First-principles data

Formula & Symmetry & System & Functional & Remark & Formation energy relative to the most stable Fe site in the extreme Co-rich limit, where a native defect has zero formation energy [eV] & Formation energy relative to the most stable Fe site in the extreme Si-rich limit, where a native defect has zero formation energy [eV] & Formation energy relative to the most stable Fe site, at the midpoint of the chemical potential range [eV] \\
\hline
CoSi & P213 & Fe on Co's site & RPBE & not checked against measurements; it's magnetic in only some functionals & 0.64 & 0.00 & 0.00 \\
CoSi₂ & Fm3̄m & Fe_Si & DFT (r2SCAN) & not checked against measurements & 1.02 & 1.70 & 1.26 \\